crystal  space group  observed  functional  result
ThGa2  No. 141  -  DFT-r2SCAN  total magnetic moment per atom 0.00 μB/atom
cubic BaF2  Fm-3m  smallest direct gap 11.0 eV (fluorite, single crystal, Γ15-Γ1 interband transition, above exciton peak, reflection spectra)  G0W0@r²SCAN  minimum direct gap from r²SCAN-based G₀W₀ 10.56 eV; G₀W₀/r²SCAN gap difference Eg(direct) − Eg(fundamental) 0.11 eV
RbLiS  No. 129  -  DFT-HSE06  calculated minimum direct band gap 4.03 eV
Bf-TiB  -  -  DFT-r2SCAN  compression modulus 216 GPa